DFT results

MgCu4Te2Se3 [P1] by DFT-PBEsol -> ρ 5.634 g/cm³, average nearest-neighbour interatomic distance 2.394 Å, cell length a 5.580 Å, cell length b 6.845 Å, c 7.008 Å, Cu-site bond length averaged over the 4 nearest neighbours 2.412 Å